{"formula": "RhPt3", "sg": "Cmmm", "xc": "DFT-r2SCAN", "R(450 nm) [%]": 73, "R(550 nm) [%]": 76, "R(633 nm) [%]": 78, "R(650 nm) [%]": 79}